| compound | case | functional | remark | isotropic ²⁹Si hyperfine coupling a [MHz] | axial ²⁹Si hyperfine coupling b (A∥ = a + 2b) [MHz] |
|---|---|---|---|---|---|
| silicon (Si) | Co–B defect pair ($\mathrm{Co_{i}}$–$\mathrm{B_{Si}}$), charge 0, spin 1, about C3v symmetry, nucleus: Si with 4 Si at 2.36 to 2.39 Å and 1 Co at 2.79 Å, 2.79 Å from the atom with the most spin, mean of 3 alike | r2SCAN on HSE06 geometries | the isotropic part lacks core polarization | -11.9 | -1.31 |